DFT results

* YScS2 (R3m): DFT-r2SCAN yttrium 4d density of states at the Fermi energy per eV per yttrium atom 0.30, scandium 3d density of states at the Fermi energy per eV per scandium atom 0.40, sulfur 3p density of states at the Fermi energy per eV per sulfur atom 0.021
* ScNbAs2 (R3m): DFT-r2SCAN scandium 3d density of states at the Fermi energy per eV per scandium atom 0.073, niobium 4d density of states at the Fermi energy per eV per niobium atom 0.058, arsenic 4s density of states at the Fermi energy per eV per arsenic atom 0.00, arsenic 4p density of states at the Fermi energy per eV per arsenic atom 0.005